First-principles data

* Cs2GeCl5Br [I4mm], +0.8% uniaxial strain along [110]: HSE06 calculated energy gap 3.2 eV
* BeCdGeS2O2 [C2, no. 5]: r2SCAN theoretical density 4.318 g/cc, mean nearest-neighbor separation 1.877 Å, lattice parameter a 7.199 Å, b lattice parameter 8.421 Å, c-axis lattice parameter 4.755 Å, interaxial angle β in the conventional cell 129.3 degrees
* ordered Ta<sub>5</sub>Mo<sub>0.5</sub>W<sub>0.5</sub> [C2/m]: PBEsol compression modulus 220 GPa
* calcium magnesium selenide Ca<sub>4</sub>MgSe<sub>5</sub> [R-3m]: PET-OMAD-S (machine-learned potential) compression modulus 52 GPa